Calculated properties

| crystal | space group | theory | remark | result |
|---|---|---|---|---|
| CeRb3F7 | Cm | DFT (r2SCAN) | - | mean Bader charge on rubidium atoms 0.91 e; mean Bader charge on cerium atoms 2.63 e; mean Bader charge on fluorine atoms -0.77 e |
| Cs2GeBr5F | I4mm | r²SCAN+rVV10 | - | energy above the convex hull 30 meV atom⁻¹; cohesive energy E_c 3.12 eV per atom; density 4.31 g/cm3 |
| Al2Rh2La | I4/mmm | DFT (r2SCAN) | - | L* (CIELAB colour) 79; colour parameter a* 0.00; b* 5; CIELAB chroma C* 5 |
| C2H8Hg3NSb3Se8 | Aem2 | r²SCAN+rVV10 shifted to the HSE06 gap | - | calculated optical absorption onset relative to E_g 0.03 eV; direct absorption edge (α = 10 μm⁻¹) 2.70 eV; α at 589 nm (direct transitions only) 0.00 per μm; η_max of an ideal 0.5 μm thick solar cell (direct transitions only) 12.6 % |
| Ga3IrSc3Si2 | P-62m | DFT (r2SCAN) | - | average interband dielectric loss factor ε″ over the 800–2500 nm band 16 |
| Ir2Ca2Si | C2/c | DFT (r2SCAN) | - | volume-normalised absorption cross-section of a small spherical particle in water over 400–700 nm 13 μm²/μm³; volume-normalised absorption cross-section of a small spherical particle in water over 700–1350 nm 6.6 μm²/μm³ |
| W2VTe2Se4 | P3m1 | r²SCAN+rVV10 | - | net spin moment 0.11 μ_B/atom |
| Mg3Ag4Ga | R-3m | DFT (r2SCAN) | - | intensity reflection coefficient at 450 nm 75 %; intensity reflection coefficient at 550 nm 63 %; intensity reflection coefficient at 633 nm 62 %; intensity reflection coefficient at 650 nm 61 % |
| Ca5Pt3 | I4/mcm | DFT (r2SCAN) | elastically unstable | density 6.74 g/cm3 |
| NdBO3 | Pnma | hybrid DFT (HSE06) | 4f levels left out | calculated smallest valence-to-conduction band separation at the same k-point 6.38 eV |
| AgInCl4 | P-42c | r²SCAN+rVV10 | - | silver electric field gradient (V_zz) -2.87 ×10²¹ V/m²; silver electric field gradient (EFG) asymmetry parameter 0.00; indium electric field gradient (V_zz) 2.56 ×10²¹ V/m²; indium electric field gradient (EFG) asymmetry parameter 0.52; magnitude of e²qQ/h at the In site 47.8 MHz; highest NQR transition frequency for In 7.79 MHz |
| PbNiSe2O6 | Cmc21 | r²SCAN+U | - | lead electric field gradient (V_zz) 4.80 ×10²¹ V/m²; lead electric field gradient (EFG) asymmetry parameter 0.19; nickel electric field gradient (V_zz) 2.04 ×10²¹ V/m²; nickel electric field gradient (EFG) asymmetry parameter 0.03; magnitude of e²qQ/h at the Ni site 7.98 MHz; highest NQR transition frequency for Ni 3.99 MHz |
| HfF4 (hafnium(IV) fluoride) | P21/c | r²SCAN shifted to the HSE06 gap | - | direct absorption edge (α = 1 μm⁻¹) 9.01 eV; calculated optical absorption onset relative to E_g 0.29 eV; direct absorption edge (α = 10 μm⁻¹) 9.44 eV; α at 589 nm (direct transitions only) 0.00 per μm; η_max of an ideal 0.5 μm thick solar cell (direct transitions only) 0.0 % |
| Pd2Rh2Ru | P-3m1 | DFT (r2SCAN) | - | nearest-neighbour Ru–Rh distance 2.63 angstrom; Pd–Pd nearest-neighbor distance 2.70 angstrom |
| C19H15N3OS | P21 | r²SCAN+rVV10 | - | V/N 10.2 Å^3/atom |
| InCdSbTe | R3m | r²SCAN+rVV10 | - | 4d orbital population per Cd atom (occupied states) 10; centroid of the occupied Cd 4d PDOS (E_VBM = 0) -8.65 eV; 5s orbital population per In atom (occupied states) 1.1; centroid of the occupied In 5s PDOS (E_VBM = 0) -5.85 eV; 5p orbital population per In atom (occupied states) 1.8; 5s orbital population per Sb atom (occupied states) 1.5 |